| Crystal | Symmetry | Theory | Result |
|---|---|---|---|
| AlCaCl₄F₂In | C2, no. 5 | r2SCAN | theoretical density 2.702 g/cc; average nearest-neighbour interatomic distance 2.234 Å; unit cell dimension a 5.885 Å; b lattice parameter 11.22 Å; lattice constant c 6.854 Å; cell angle beta (conventional cell) 101.0 ° |
| Al5P2As2N | R3m | r2SCAN | theoretical density 3.108 g/cc; average nearest-neighbour interatomic distance 2.249 Å; unit cell dimension a 3.788 Å; lattice constant c 46.53 Å; mean distance between the nitrogen site and the 4 closest atoms 2.150 Å |
| MgHg4Se3Te2 | R3m | r2SCAN | theoretical density 6.996 g/cc; average nearest-neighbour interatomic distance 2.701 Å; unit cell dimension a 4.461 Å; lattice constant c 54.49 Å; mean distance between the mercury site and the 4 closest atoms 2.744 Å |
| As₃LiTi₂ | P4̄m2, no. 115 | r2SCAN | theoretical density 5.546 g/cc; average nearest-neighbour interatomic distance 2.590 Å; unit cell dimension a 3.600 Å; lattice constant c 7.564 Å; mean distance between the lithium site and the 8 closest atoms 2.666 Å |